Compound  Space group  Case  Method  Mean radial displacement of the defect's first coordination shell (positive outward) [Å]  Displacement d_max of the most displaced host atom [Å]
FeNi14Si  P4/mmm  neutral vacancy on the Ni sublattice (site 3 of 5), supercell size: 32 atoms  r²SCAN  -0.018  0.028
LaRh2GaGe  I4mm  neutral Ga-on-Ge antisite defect, supercell size: 25 atoms  r²SCAN  0.019  0.026